DFT results

Within ωB97M-V//ωB97X-D3(BJ), the gas-phase dissociation Si(NMe2)3 → Si(NMe2)2 + NMe2 (remark: not checked against measurements) is found to have a 0 K bond dissociation energy of 1.88 eV.

Within r2SCAN-D4//ωB97X-D3(BJ), the gas-phase dissociation InCl(NMe3) → InCl + NMe3 (remark: not checked against measurements) is found to have a 0 K bond dissociation energy of 0.62 eV.

Within r2SCAN-D4//ωB97X-D3(BJ), the gas-phase dissociation TiCl4(CO) → TiCl3(CO) + Cl (remark: not checked against measurements) is found to have a 0 K bond dissociation energy of 3.54 eV.

Within ωB97M-V//ωB97X-D3(BJ), the gas-phase dissociation Co(CO)(NO)(OH2) → Co(CO)(NO) + H2O (remark: not checked against measurements; spin-contaminated) is found to have a 0 K bond dissociation energy of 0.75 eV.

Within r2SCAN-D4//ωB97X-D3(BJ), ZrBr → Zr + Br (gas phase) (remark: not checked against measurements; includes a large, rough spin-orbit shift; a ground state's spin is unsure; an atom's spin-orbit lowering may be too small) is found to have a 0 K bond dissociation energy of 4.46 eV.

Within B2GP-PLYP-D3(BJ)//ωB97X-D3(BJ), the gas-phase dissociation BBrI2 → BBrI + I (remark: not checked against measurements) is found to have a 0 K bond dissociation energy of 3.36 eV.

the gas-phase dissociation MoCp(NH2) → MoCp + NH2 was studied in r2SCAN-D4//ωB97X-D3(BJ) (remark: not checked against measurements), where its 0 K bond dissociation energy equals 4.08 eV.

Within ωB97M-V//ωB97X-D3(BJ), the gas-phase dissociation AsH2(vinyl) → AsH(vinyl) + H (remark: not checked against measurements) is found to have a 0 K bond dissociation energy of 2.94 eV.

the gas-phase dissociation InOI → InO + I was studied in PBE0-D3(BJ)//ωB97X-D3(BJ) (remark: not checked against measurements), where its 0 K bond dissociation energy equals 2.16 eV.

Within ωB97M-V//ωB97X-D3(BJ), the gas-phase dissociation HfOF2 → HfF2 + O (remark: not checked against measurements; the spin-orbit correction may lower a closed shell slightly too much) is found to have a 0 K bond dissociation energy of 6.73 eV.

the reaction WF4Cl2(g) → WF3Cl2(g) + F(g) was studied in r2SCAN-D4//ωB97X-D3(BJ) (remark: not checked against measurements), where its 0 K bond dissociation energy equals 4.76 eV.

the gas-phase dissociation GaH2Cl → GaH2 + Cl was studied in B2GP-PLYP-D3(BJ)//ωB97X-D3(BJ) (remark: not checked against measurements), where its 0 K bond dissociation energy equals 4.55 eV.

Within PBE0-D3(BJ)//ωB97X-D3(BJ), the gas-phase dissociation RuCp(SiH3)(CO)2 → RuCp(CO)2 + SiH3 (remark: not checked against measurements) is found to have a 0 K bond dissociation energy of 3.05 eV.

Within CCSD(T)//ωB97X-D3(BJ), the reaction AlCl3(NH3)(g) → AlCl2(NH3)(g) + Cl(g) (remark: not checked against measurements) is found to have a 0 K bond dissociation energy of 5.36 eV.

the gas-phase dissociation ZnCl(OEt) → ZnCl + OEt was studied in r2SCAN-D4//ωB97X-D3(BJ) (remark: not checked against measurements; a structure keeps a stray imaginary mode), where its 0 K bond dissociation energy equals 3.31 eV.

Within PBE0-D3(BJ)//ωB97X-D3(BJ), the gas-phase dissociation AlHMe2 → AlMe2 + H (remark: not checked against measurements) is found to have a 0 K bond dissociation energy of 3.41 eV.

the gas-phase dissociation HfCp2H2 → HfCp2H + H was studied in ωB97M-V//ωB97X-D3(BJ) (remark: not checked against measurements), where its 0 K bond dissociation energy equals 3.16 eV.

the gas-phase dissociation WCl(OH) → WCl + OH was studied in B2GP-PLYP-D3(BJ)//ωB97X-D3(BJ) (remark: not checked against measurements; a ground state's spin is unsure), where its 0 K bond dissociation energy equals 5.27 eV.

Within B2GP-PLYP-D3(BJ)//ωB97X-D3(BJ), the reaction GaF3(C2H4)(g) → GaF2(C2H4)(g) + F(g) (remark: not checked against measurements) is found to have a 0 K bond dissociation energy of 5.28 eV.

Within CCSD(T)//ωB97X-D3(BJ), the reaction RuH2(CO)3(g) → RuH(CO)3(g) + H(g) (remark: not checked against measurements) is found to have a 0 K bond dissociation energy of 3.01 eV.

the gas-phase dissociation SnCl(NMe2) → Sn(NMe2) + Cl was studied in B2GP-PLYP-D3(BJ)//ωB97X-D3(BJ) (remark: not checked against measurements), where its 0 K bond dissociation energy equals 4.11 eV.

Within PBE0-D3(BJ)//ωB97X-D3(BJ), the gas-phase dissociation SiCpF3 → SiCpF2 + F (remark: not checked against measurements) is found to have a 0 K bond dissociation energy of 6.69 eV.

Within PBE0-D3(BJ)//ωB97X-D3(BJ), the reaction CH3I(g) → CH3(g) + I(g) (remark: not checked against measurements) is found to have a 0 K bond dissociation energy of 2.37 eV.

Within PBE0-D3(BJ)//ωB97X-D3(BJ), the gas-phase dissociation SiH2ClBr → SiHClBr + H (remark: not checked against measurements) is found to have a 0 K bond dissociation energy of 3.63 eV.

the reaction SF4Br(g) → SF3Br(g) + F(g) was studied in B2GP-PLYP-D3(BJ)//ωB97X-D3(BJ) (remark: not checked against measurements; a species has a lower, rearranged form; the neutral has a lower form), where its 0 K bond dissociation energy equals 1.43 eV.

RhI → Rh + I (gas phase) was studied in PBE0-D3(BJ)//ωB97X-D3(BJ) (remark: not checked against measurements; includes a large, rough spin-orbit shift; a ground state's spin is unsure; an atom's spin-orbit lowering may be too small), where its 0 K bond dissociation energy equals 2.66 eV.

gas-phase BCl2(O2CH) fragmentation yielding BCl2 and O2CH was studied in r2SCAN-D4//ωB97X-D3(BJ) (remark: not checked against measurements), where its 0 K bond dissociation energy equals 5.10 eV.

gas-phase YI2(OH) fragmentation yielding YI2 and OH was studied in PBE0-D3(BJ)//ωB97X-D3(BJ) (remark: not checked against measurements), where its 0 K bond dissociation energy equals 5.47 eV.

Within ωB97M-V//ωB97X-D3(BJ), the gas-phase dissociation MgH(iPr) → Mg(iPr) + H (remark: not checked against measurements) is found to have a 0 K bond dissociation energy of 2.96 eV.

the gas-phase dissociation AsH2(NEt2) → AsH(NEt2) + H was studied in ωB97M-V//ωB97X-D3(BJ) (remark: not checked against measurements), where its 0 K bond dissociation energy equals 2.79 eV.

Within ωB97M-V//ωB97X-D3(BJ), the reaction SiFClBr2(g) → SiClBr2(g) + F(g) (remark: not checked against measurements) is found to have a 0 K bond dissociation energy of 6.50 eV.

the gas-phase dissociation HfEt(NMe2)2 → HfEt(NMe2) + NMe2 was studied in r2SCAN-D4//ωB97X-D3(BJ) (remark: not checked against measurements; the spin-orbit correction may lower a closed shell slightly too much), where its 0 K bond dissociation energy equals 3.91 eV.